{"compound": "Zr₂VRe", "space_group": "R-3m", "method": "WC", "calculated band gap [eV]": 0.0}
{"compound": "BaMoSbO₆", "space_group": "P312", "method": "PBEsol+U+SOC", "calculated band gap [eV]": 0.0}
{"compound": "Zr₅Al₂", "space_group": "C2/m", "system": "at 6 GPa", "method": "SCAN+rVV10", "density of states within about 0.2 eV of the Fermi level [states/eV per atom]": 0.836}
{"compound": "YGaTe₃", "space_group": "Cmc2₁", "method": "HLE17", "calculated band gap [eV]": 0.8}